compound & system & theory & remark & result \\
\hline
AlMe3 adsorbed on α-cristobalite SiO2(101) with 4.9 NH2 per nm² & molecular adsorption, coverage 0.61 nm⁻² & RPA@PBEsol//r2SCAN+rVV10 & not checked against measurements; counts from the monomer, though the vapour can be largely dimers; the surface is metastable, as it has a lower form & adsorption energy (negative if bound) -1.35 eV \\
Mo(PF3)6 adsorbed on Mo(110) & - & r2SCAN+rVV10//rev-vdW-DF2 & the same calculation in rev-vdW-DF2 missed its lab check & adsorption energy (negative if bound) -0.66 eV; formation energy (against Mo(s), HF(g), PH3(g) and H2(g)) -13.41 eV \\
HI adsorbed on Si(100)-(2×1), with one Cl on each dimer atom & coverage 0.85 per nm², intact & r2SCAN+rVV10 & not checked against measurements & adsorption energy (negative if bound) -0.18 eV \\
HCl adsorbed on Si-terminated ZrSi2(021) (axes c < a < b) & - & r2SCAN+rVV10//rev-vdW-DF2 & the same calculation in rev-vdW-DF2 missed its lab check; some starts fell apart, so it may be short-lived & adsorption energy (negative if bound) -0.24 eV \\
acetone adsorbed on amorphous HfO2 with 6.7 OH per nm² & molecular adsorption, coverage 0.84 nm⁻² & rev-vdW-DF2//r2SCAN+rVV10 & not checked against measurements; one small patch, and a learned potential made the glass; a bond of the surface opens & adsorption energy (negative if bound) -0.92 eV \\
CoH(PF$_{3}$)$_{4}$* on Co/Si-terminated CoSi(100) & - & rev-vdW-DF2 & this method missed its lab check & adsorption energy (negative if bound) -0.72 eV; formation energy (against Co(s), HF(g), PH3(g) and H2(g)) -8.41 eV \\
atomic Cl adsorbed on Si-terminated C54-TiSi2(111) precovered with 4.4 CH3CH(CH3)O per nm² & cell cross-section 1.36 nm^2 & optB88-vdW//rev-vdW-DF2 & the same calculation in rev-vdW-DF2 missed its lab check on clean surfaces; the surface itself rearranges; the layer has a lower arrangement that the search missed; the search may have missed a lower arrangement of the layer & adsorption energy (negative if bound) -3.27 eV; change in adsorption energy from the clean surface (positive if weaker) -0.02 eV \\
RuCp2 adsorbed on 4H-SiC(0001), with one H on each top Si atom & molecular adsorption, coverage 1.02 nm⁻² & rev-vdW-DF2//r2SCAN+rVV10 & not checked against measurements & adsorption energy (negative if bound) -0.35 eV \\
SiBr4 adsorbed on TiN(111), with a full layer of NH in the places of the next N & coverage 1.08 per nm², intact & vdW-DF2 & not checked against measurements; an idealized termination & adsorption energy (negative if bound) -0.57 eV \\
NH2 adsorbed on amorphous Si3N4 with 4.3 NH2 and 4.3 NH per nm² & molecular adsorption, coverage 0.86 nm⁻² & rev-vdW-DF2//r2SCAN+rVV10 & not checked against measurements; one small patch, and a learned potential made the glass; the surface is metastable, as it has a lower form; a bond of the surface opens & adsorption energy (negative if bound) -1.86 eV \\
H$_{2}$ adsorbed on hydroxylated bixbyite In$_{2}$O$_{3}$(111) with 3.4 × 10¹⁴ bridging OH per cm² & molecular adsorption, coverage 0.56 nm⁻² & r2SCAN+rVV10 & not checked against measurements & adsorption energy (negative if bound) -0.12 eV \\
CH4 adsorbed on Ru(0001) precovered with 6.9 CH3 per nm² & 1.02 nm² cell & rev-vdW-DF2 & this method missed its lab check on clean surfaces & adsorption energy (negative if bound) -0.16 eV; change in adsorption energy from the clean surface (positive if weaker) -0.03 eV \\
HfCl4 adsorbed on hydroxylated tetragonal SrTiO3(001), SrO-ended, with 3.3 OH that bridge two Sr and 3.3 lattice OH per nm² & coverage 0.83 per nm², intact & HSE06-D3//r2SCAN+rVV10 & not checked against measurements; the real surface's reconstruction is left out; the surface is metastable, as it has a lower form; a bond of the surface opens & adsorption energy (negative if bound) -4.41 eV \\
H2O adsorbed on bare bixbyite Y2O3(111) & coverage 0.52 per nm², intact & HSE06-D3//r2SCAN+rVV10 & at best metastable, as a reacted form is lower in r2SCAN+rVV10 & adsorption energy (negative if bound) -0.99 eV \\
CH$_{3}$CH(CH$_{3}$)NCHCHNC(CH$_{2}$)CH$_{3}$ on Ni-terminated δ-Ni$_{2}$Si(100), axes b < a < c & - & rev-vdW-DF2 & this method missed its lab check & adsorption energy (negative if bound) -3.07 eV; formation energy (against CH4(g), NH3(g) and H2(g)) 6.55 eV \\
Al(acac)(CH3)2 adsorbed on Al-terminated RuAl(100) & acac: acetylacetonate & RPBE//rev-vdW-DF2 & the same calculation in rev-vdW-DF2 missed its lab check & adsorption energy (negative if bound) -0.83 eV; formation energy (against Al(s), CH4(g), H2O(g) and H2(g)) 4.96 eV \\
Al(CH$_{3}$)F$_{2}$* on Al/Ni-terminated NiAl(110) & - & RPBE//rev-vdW-DF2 & the same calculation in rev-vdW-DF2 missed its lab check & adsorption energy (negative if bound) -0.99 eV; formation energy (against Al(s), CH4(g), HF(g) and H2(g)) -2.87 eV \\
Ru(dmbd)(CO)3 adsorbed on Ru/Si-terminated CsCl-type RuSi(110) & dmbd: 2,3-dimethylbutadiene & r2SCAN+rVV10//rev-vdW-DF2 & the same calculation in rev-vdW-DF2 missed its lab check & adsorption energy (negative if bound) -1.00 eV; formation energy (against Ru(s), CH4(g), H2O(g) and H2(g)) 11.65 eV \\
SiH3(NMe2) adsorbed on a free monolayer of MoS2, with one top S in 16 missing & molecular adsorption, coverage 0.72 nm⁻² & r2SCAN+rVV10 & not checked against measurements & adsorption energy (negative if bound) -0.47 eV \\
Al(N(CH$_{3}$)$_{2}$)2Cl on the Al termination of Al$_{3}$Ta(110) & - & r2SCAN+rVV10//rev-vdW-DF2 & the same calculation in rev-vdW-DF2 missed its lab check & adsorption energy (negative if bound) -3.32 eV; formation energy (against Al(s), CH4(g), NH3(g), HCl(g) and H2(g)) -0.68 eV \\
CH$_{3}$CH(CH$_{3}$)NH$_{2}$ adsorbate on the aluminum-terminated (001) face of θ-CuAl$_{2}$ & - & rev-vdW-DF2 & this method missed its lab check & adsorption energy (negative if bound) -1.17 eV; formation energy (against CH4(g), NH3(g) and H2(g)) 0.91 eV \\
CF$_{3}$COOH on hydroxylated anatase TiO$_{2}$(001) with 4.7 terminal OH per nm² & molecular adsorption, coverage 0.78 nm⁻² & ωB97M-V//r2SCAN+rVV10 & not checked against measurements; the real surface's reconstruction is left out & adsorption energy (negative if bound) -0.86 eV \\
PF$_{3}$* on Co/Si-terminated CoSi$_{2}$(110) & - & RPBE//rev-vdW-DF2 & the same calculation in rev-vdW-DF2 missed its lab check & adsorption energy (negative if bound) -0.94 eV; formation energy (against HF(g), PH3(g) and H2(g)) -1.95 eV \\
AlHBr$_{2}$/W(110) adsorption system & - & rev-vdW-DF2 & this method missed its lab check; some starts fell apart, so it may be short-lived & adsorption energy (negative if bound) -2.99 eV; formation energy (against Al(s), HBr(g) and H2(g)) -4.64 eV \\